DFT results

Hf₄V₂Ga₃C₃ (C2/c) | DFT (r2SCAN) | density of states at the Fermi energy: 0.37 per eV per atom
HfSe (I4₁md) | DFT (r2SCAN) | density of states at the Fermi energy: 0.012 per eV per atom
La₃MgP₂N₆ (P3̄m1) | DFT (r2SCAN) | density of states at the Fermi energy: 0.21 per eV per atom
YScMn₂Ge₂C (Cm) | DFT (r2SCAN) | density of states at the Fermi energy: 0.40 per eV per atom
Ge₅Te₆ (R3̄m) | r²SCAN+rVV10 | density of states at the Fermi energy: 0.50 per eV per atom
Sr2Au7Ge (P-4m2) | DFT (r2SCAN) | density of states at the Fermi energy: 0.32 per eV per atom
CaFeAgP (P4/nmm) | DFT (r2SCAN) | density of states at the Fermi energy: 0.41 per eV per atom
Ba₃Rh₂HfO₉ (P3̄m1) | DFT (r2SCAN) | density of states at the Fermi energy: 0.53 per eV per atom
Nb₄NiRu₅ (C2/m) | DFT (r2SCAN) | density of states at the Fermi energy: 0.52 per eV per atom
Ru₆Ga₅Ge (Cmmm) | DFT (r2SCAN) | density of states at the Fermi energy: 0.79 per eV per atom
Ti4AuAlC2 (P-6m2) | DFT (r2SCAN) | density of states at the Fermi energy: 0.57 per eV per atom
CaScPd (P4/nmm) | DFT (r2SCAN) | density of states at the Fermi energy: 0.99 per eV per atom
Cr₅Se₆S₂ (P3̄m1) | DFT (r2SCAN) | density of states at the Fermi energy: 0.28 per eV per atom
GeNbTe (P4/nmm) | r²SCAN+rVV10 | density of states at the Fermi energy: 0.48 per eV per atom
La₂ZnIn₈ (P4/mmm) | DFT (r2SCAN) | density of states at the Fermi energy: 0.42 per eV per atom
Ca₆Zn₅In (Cmmm) | DFT (r2SCAN) | density of states at the Fermi energy: 0.60 per eV per atom